| formula | case | method | result | experimental value |
|---|---|---|---|---|
| hcp Al | - | r2SCAN meta-GGA | density of states within about 0.2 eV of the Fermi energy 0.385 states/eV per atom; average electron speed at the Fermi level 15.34 10⁵ m/s; modulus of rigidity (Hill average) 29.91 GPa; Young's modulus (Voigt–Reuss–Hill average) 80.64 GPa; structural energy difference relative to the Pm3̄n form -52.39 meV atom⁻¹; ν (Hill average) 0.348 | Al (Fm-3m): Young's modulus = 69 GPa (wire), Poisson's ratio = 0.345 (293 K, isotropic aggregate); Al (fcc, Fm-3m): shear modulus = 26 GPa |
| TaTiS₂Se₂ | sheet | MS2 | density of states within about 0.2 eV of the Fermi energy 0.484 states/eV per atom; spin polarization P close to the Fermi level 35.62 %; max. atomic spin moment m_s 0.295 μ_B | - |